Computed values

According to harmonic transition-state theory on RPBE//rev-vdW-DF2, the reaction HCHO* → CH2* + O* on Mo(110) precovered with 2.9 (CH3)3CN per nm² (1.75 nm² cell) (remark: any barrier to entering the layer is left out) has a log10 of the unblocked reaction probability per gas-surface encounter at 300 °C (no blocking by the layer) of 0.0.